Q: What does DFT (r2SCAN) give for Cu on the Ru site at the coincidence interface between RuAl(110) and Ta-terminated TaN(0001) in the WC structure (substitutional at the most loosely packed Ru site, 1.51 nm² per solute, 6:10 supercell matching, rotation 24.7°, in-plane strain in TaN of 1.6% and -0.5%) (remark: not checked against measurements; an idealized interface, with no sites tried inside the TaN)?
A: The segregation energy relative to a substitutional site in bulk RuAl (negative = favorable segregation) is 0.83 eV.